Simulation summary

monoclinic Ag2ZnSnTeS3 [#8] was studied in r2SCAN+rVV10, where its net magnetization equals 0.00 μB/atom. Within r2SCAN+rVV10, CsTl$_{4}$Bi$_{2}$ [Cmmm, orthorhombic] is found to have a volume of 36.1 Å^3/atom. Nb$_{3}$Ni$_{3}$Ga$_{2}$(114) surface [Cmcm, orthorhombic] (spin-unpolarized) was studied in DFT-r2SCAN, where its work function equals 4.63 eV. The (001) surface of Ca4Ag3Zn [Pmm2] was studied in DFT-r2SCAN, where its surface energy equals 0.54 J/m2.